Formula, Space group, Case, measured, Theory, Remark, Result
"rearranged form of fluorinated α-Al2O3(1-102), with terminal F and bridging F, after replacing 2.5 O per nm² by 2 F each", -, A = 1.22 nm² per surface cell, -, rev-vdW-DF2//r2SCAN+rVV10, "a rebuilt layer, which a real surface needn't reach", surface-modification-induced change in vacuum level relative to the electrostatic potential at the slab center 0.83 eV
α-AlF3(01-12) at its sixfold-coordinated site, -, "reaction Al* + F* + iPrOH(g) → Al(OiPr)* + HF(g) at a top Al atom (originally bonded to 6 F), A = 1.92 nm² per surface cell", -, HSE06-D3(BJ)//r2SCAN+rVV10, not checked against measurements, reaction energy of ligand uptake -0.05 eV
amorphous gallium zinc oxide with an atomic Ga:Zn ratio of 5:1, -, "O atom (of a hydroxyl; neighbours Ga at 2.02 Å (which has 5 O), Ga at 2.04 Å (5 O); H at 0.967 Å; 0.97 Å from the defect) at interstitial H (charge -1; as a hydroxyl; nearest metals Ga at 2.4 Å, Ga at 2.5 Å, Ga at 2.9 Å, Ga at 3.0 Å and Ga at 3.2 Å)", -, HSE06 on r2SCAN geometries, such values missed their lab check; a learned potential made the glass; metals trap two of the electrons; includes a lasting rearrangement of the glass, oxygen-17 quadrupolar coupling C_Q -7.21 MHz; quadrupolar asymmetry 0.18
4H-silicon carbide, "P63mc, hexagonal", "pair made of hydrogen at an interstitial site and a vanadium-for-silicon substitution, at a cubic (k) Si lattice site, total spin moment 1 μB in the -1 charge state and 2 μB in the -2 charge state", -, r2SCAN + one-dimensional multiphonon theory with HSE06 coupling, "such values missed their lab check badly, and real capture can be far faster", electron capture cross section by direct multiphonon emission at 300 K for the defect in charge state -1 9.1e-18 cm²
transition state for the gas-phase protolysis reaction RuCl4 + N2H4 → Ru(NH2NH)Cl3 + HCl, -, singlet reaction channel, -, ωB97X-D3(BJ), spin-contaminated, interatomic distance R(Ru-Cl) of the cleaving bond 2.53 Å; breaking-bond Ru-Cl MBO 0.51; interatomic distance R(H-N) of the cleaving bond 1.41 Å; breaking-bond H-N MBO 0.25; length of the developing ruthenium–nitrogen bond 1.98 Å; Mayer bond order of the developing ruthenium–nitrogen bond 1.37
otherwise H-terminated Ge(001)-(2×1), -, "reaction F* + H* → HF(g) (recombinative desorption) at facing atoms of two dimer rows (Ge-F and Sn-H), lateral cell area of 2.56 nm²", -, RPBE//r2SCAN+rVV10, "not checked against measurements; a state with two lone dangling bonds may have a lower, spin-polarized form", "net reaction energy to the desorbed, separated products 1.33 eV; E_rxn, adsorbed final state, no desorption 1.03 eV; energy cost of desorbing the gaseous product from the surface 0.30 eV"
bare Ir(111), -, "ordered monolayer of the thiol C11H24S (R-SH → RS* + ½ H2, R = undecyl), 4.49 molecules per nm², 2 per cell", -, rev-vdW-DF2, not checked against measurements, work function of the unfunctionalized surface 5.78 eV
low-cristobalite SiO2(101) (single-silanol coverage: 4.9 nm⁻²), -, "band of the bend of CH bonded to two C and Hf (the 2nd highest in wavenumber of 6 such; 2 modes per cell) at the reacting site after the step O-H* + HfCp2Me2 → O-Hf(C5H5)2Me* + CH4, A_cell = 1.6 nm²", -, r2SCAN+rVV10, not checked against measurements; the product may have lower forms, absolute IR intensity A per cell (E-field perpendicular to the surface) 0.2 km/mol
"F/H-terminated AlN(10-10) (one F per surface Al, one H per surface N)", -, "etch step *Al + *NH + HF(g) + H2O(g) → *Al-F + *NH-H + H2O(g) (HF splitting its H-F bond over Al and NH, with H2O as the proton's relay), 0.93 nm² slab model", -, r2SCAN+rVV10, the saddle covers only a later part of the step, "theoretical E_gap (thin slab, incl. surface states, TS) 5.24 eV"
Co, P63/mmc, "(4-1-30) surface, unreconstructed, terrace ending in a close pair of planes, vicinal to (10-10), lowest-energy edge termination in PBEsol, whose least coordinated atom is Co with 7 neighbours", Co (phase not stated): work function = 5 eV (clean surface in vacuum), PBEsol, not checked against measurements, vacuum work function 4.63 eV
hafnium (Hf), "P63/mmc, hexagonal", lithium hopping between interstitial positions, -, r2SCAN, -, Li magnetic moment at the saddle point 0 μ_B; relaxation volume ΔV_rel at the transition state 15.1 Å³; minimum Li-Hf distance at the transition state 2.39 Å
single CuInP2S6-type layer of CuGaP2Se6, -, "relaxed from a polar start, dipole up", -, PBEsol with spin-orbit coupling, not checked against measurements; another form is lower than the polar one, "valence-band maximum (VBM) at Γ vs. vacuum above the slab -5.278 eV; E_C(Γ) − E_vac,top -4.410 eV"